DFT results

| formula | case | functional | remark | result |
|---|---|---|---|---|
| o-ZrO2 (Pca2₁, polar) with 3.12% of O sites vacant and uncompensated | (001) film at -2% biaxial strain, Zr32O62 cell | LDA | not checked against measurements | mean static permittivity (at fixed strain) 23.4; static permittivity normal to the film (at fixed strain) 25.0; mean optical permittivity 6.09; static permittivity along the long axis a (at fixed strain) 20.5; static permittivity along b (at fixed strain) 24.8; static permittivity along the polar axis c (at fixed strain) 25.0 |
| gas-phase reaction Sb(OEt)3 → Sb(OEt)2 + OEt | - | r²SCAN-D4//PBE0-D3(BJ) | not checked against measurements | bond dissociation enthalpy at 298 K 299.4 kJ/mol |